Sn3As2P in C2/m by r2SCAN+SOC (remark: doubtful: it includes the strain energy of another functional's geometry) -> energy of mixing from SnP and SnAs in the C2/m structure 1.88 meV/atom